Simulation summary

Cs2H2Pd in Pnnm, #58, neutral hydrogen vacancy (V_H), pure-element reservoirs, 30-atom supercell by HSE06 (remark: doubtful: it includes the strain energy of another functional's geometry) => energy of formation 1.38 eV
SnGe2SeTe2 in Cm, (010) surface, 8.3 Å film by PBEsol => ionization energy 4.52 eV
Ca2MnO6Sb in P2_1/m, #11, substitutional cobalt on the manganese site (Co_Mn), 1/4 substitution by PBEsol (remark: not the ground state) => M_tot per cell 14 Bohr magnetons, largest atomic spin magnetic moment 3.209 Bohr magnetons
Ba2S3Y in C2/m, #12, (010) face, t_film = 6.3 Å by r2SCAN => γ_surf 0.95 J/m²
Ni4Zn, film, in (110) orientation,, ≈12-Å-thick layer, film plane {210} in the underlying cubic frame, outermost Ni exchanged for Co by BEEF-vdW => vacuum work function 4.49 eV
Sr4RhAg in C2/c by PET-OMAD-S (machine-learned potential) => frequency of the lowest Γ-point optical mode (negative values denote imaginary frequencies) 29.73 cm^-1
As2Pd8Pt in P-1, #2, neutral palladium vacancy (V_Pd) (next to 2 As), 33-atom supercell by r2SCAN => maximum host-atom displacement 0.252 angstrom
Nb3Se2 in I4/mmm, #139 by rVV10 => V/N 20.2 Å³ per atom
AgAuMn in I4mm, #107, (110) face, t_film = 9.4 Å by PET-OMat-S (machine-learned potential) => γ_surf 0.92 J/m²
Fe2MnNi in P-6m2, #187, (11-20) face, t_film = 4.9 Å by HSE06 => theoretical E_gap 0.00 eV
Sr2P in Fd-3m by OFR2 (remark: doubtful: it includes the strain energy of another functional's geometry) => heat of formation -0.95 eV atom⁻¹
Au2La3 in Fmmm, #69 by PBEsol => V/N 26.8 Å³ per atom